Calculated properties

- MgIrNi2C (P4/mmm): r2SCAN meta-GGA density of states within about 0.2 eV of the Fermi level 0.528 states/eV per atom, Drude plasma energy (mean over directions) 3.724 eV, Drude plasma energy (in the basal plane) 3.450 eV, Drude plasma energy (along c) 4.218 eV, resistivity times mean free path, ρλ (mean over directions) 13.49 10⁻¹⁶ Ω m², resistivity times mean free path, ρλ (in the basal plane) 16.21 10⁻¹⁶ Ω m²
- Ca4Mg2Sb3As (Cm): PET-MAD-S 1.6 (machine-learned potential) (remark: without LO-TO splitting) top optical phonon 280 cm-1
- VCu3 (Pm-3m): DFT-LDA density of states within about 0.2 eV of the Fermi level 0.774 states/eV per atom, mean Fermi velocity 3.003 10⁵ m/s, spin polarisation near the Fermi level -16.04 %, largest spin moment on one atom 1.813 μB
- Sr2AgAuBi2 (Cm): GGA-PBEsol energy of formation -0.68 eV/atom
- NbVMo2 (Imm2): r2SCAN+SOC computed band gap 0.00 eV
- RuIr (P-6m2): GGA-PBEsol volume 13.7 Å³/atom
- MgScCu4 (F-43m), +1% strain applied along the [111] axis: SevenNet-l3i5 (machine-learned potential) (remark: without LO-TO splitting) top optical phonon 303 cm-1
- Nb2W3Ta4 (P-3m1): N12 energy of formation -0.06 eV/atom
- Te2O2SeS (Pm): HSE06+D3(BJ) (remark: doubtful: the cell and its end members may not have kept one structure) energy of mixing from TeOSe and TeOS in the P21/m structure 2.471 meV/atom
- Hf4VRu (P4/mmm): optPBE-vdW (remark: not the ground state) volume 19.2 Å³/atom
- Mg5S4Te (I-4m2), -1% biaxial strain in the (001) plane: SG4 static permittivity 7.1
- In6PAs2Sb3 (P3m1): PET-MAD-S 1.6 (machine-learned potential) elastic constant C44 20.21 GPa, Poisson's ratio (Hill average) 0.302, Vickers hardness (empirical estimate) 3.396 GPa, longitudinal speed of sound in a polycrystal 3.798 km/s, transverse speed of sound in a polycrystal 2.023 km/s, elastic Debye temperature 214.0 K
- KInO2 (P63/mmc): HSE06 hybrid DFT lowest optical phonon at the zone centre (negative if imaginary) 51.79 cm⁻¹
- Mn2GaSi (P4/mmm): PET-OMat-S (machine-learned potential) elastic constant C44 59.98 GPa, Poisson's ratio (Hill average) 0.355, longitudinal speed of sound in a polycrystal 5.521 km/s, transverse speed of sound in a polycrystal 2.617 km/s, elastic Debye temperature 376.8 K
- Mg2ZnCdIn2 (P-4m2): GGA-PBEsol computed band gap 0.00 eV
- Rb4H3I (Pm-3m): DFT-LDA hole mass (harmonic mean over directions) 1.388 m_e, shear modulus (Hill average) 7.78 GPa, Young's modulus (Hill average) 19.79 GPa, highest zone-centre vibration of the computed cell 398.6 cm⁻¹, Poisson's ratio (Hill average) 0.271, longitudinal speed of sound in a polycrystal 2.945 km/s
- ZrAgCu4 (F-43m): DFT-LDA energy of formation -0.19 eV/atom
- L12 Fe3Ga, -1% equibiaxial strain in (001): r2SCAN meta-GGA density 8.203 g/cm³, mean distance to the nearest neighbour 2.549 Å, shortest distance from Fe to its first shell of neighbours 2.549 Å, longest distance from Fe to its first shell of neighbours 2.582 Å, strain normal to the (001) plane 1.525 %
- RbAgTe (P63/mmc): SCAN hole mass (harmonic mean over directions) 0.141 m_e
- CaN6 (P21/m): r2SCAN meta-GGA (remark: doubtful: two programs disagree under PBEsol) energy of formation -0.17 eV/atom; vs observed: CaN6 (Fddd): formation enthalpy = 3.5 kcal/mol (298 K)
- kotulskite (PdTe) (P63/mmc), -2.25% uniaxial strain along [0001]: HISS computed band gap 0.00 eV; vs observed: unstrained PdTe (NiAs type, P63/mmc): band gap = 0 eV (a metal, no gap)
- LiCd2InSe4 (I-42m): N12 volume 27.2 Å³/atom
- Ca2HfOS3 (Immm): GGA-PBEsol mean electron mass 0.42 m_e
- BaCaAg2Te2F2 (P4mm): r2SCAN meta-GGA mean electron mass 0.27 m_e
- TaTiW2 (Fm-3m): HSE06 hybrid DFT density of states within about 0.2 eV of the Fermi level 0.923 states/eV per atom, mean Fermi velocity 6.834 10⁵ m/s
- K2MgGeO4 (I-4): GGA-PBEsol bulk modulus 57 GPa
- Ta2O5 (Cmmm), +3% shear deformation between [001] and [100]: GGA-PBEsol lowest optical phonon at the zone centre (negative if imaginary) 11.11 cm⁻¹, mean electronic relative permittivity 5.520, long-wavelength refractive index (mean over directions) 2.349; vs observed: unstrained Ta2O5 (phase not stated): electronic permittivity = 4.8, refractive index = 2.27 (at 488 nm)
- Pb4Cd2S3Se3 (C2/m): HSE06 hybrid DFT energy of formation -0.58 eV/atom
- GaAlP2 (P-4m2), -0.8% equibiaxial strain in (110): r2SCAN meta-GGA lowest optical phonon at the zone centre (negative if imaginary) 102.8 cm⁻¹, mean lattice thermal conductivity at 300 K 48.13 W/(m K), lattice thermal conductivity across the c axis at 300 K 54.54 W/(m K), lattice thermal conductivity along the c axis at 300 K 35.30 W/(m K), mean lattice thermal conductivity at 300 K with a single isotope of each element 49.59 W/(m K)
- Ir4P4Te3S (R3), +1.5% biaxial strain in the (0001) plane: BLYP volume 19.7 Å³/atom
- Cd5S3Se2 (R3m): HSE06 hybrid DFT (remark: doubtful: it includes the strain energy of another functional's geometry) energy of formation -0.77 eV/atom
- Rh3Pt (I4/mmm): PET-MAD-S 1.6 (machine-learned potential) energy of formation -0.07 eV/atom